r2SCAN+U+rVV10 run on FeO(OH)·H2O [Cm] finished: calculated lowest direct bandgap = 2.74 eV
HSE06 run on CrOBr [Pmmn] finished: calculated lowest direct bandgap = 3.02 eV
r2SCANh run on HP3-SiS2 finished: calculated lowest direct bandgap = 4.32 eV, density ρ = 2.29 g cm⁻³ [expt.: SiS2 (orthorhombic, Ibam): density = 2.04 g/cm³]
HSE06 run on Lu2AuO2F3 [R-3m] finished: calculated lowest direct bandgap = 4.07 eV